Computed values

According to hybrid DFT (HSE06), substitutional Sn on the Ga site adjacent to a missing Ga atom (Sn_Ga–V_Ga) in alpha-gallium mononitride (charge +1, spin 3/2, about Cs symmetry, nucleus: N with 3 Ga at 1.93 to 1.95 Å, 3.63 Å from the atom with the most spin) (remark: the ground state is unsure) has a PAW-sphere p spin population of the atom of 0.542 electrons.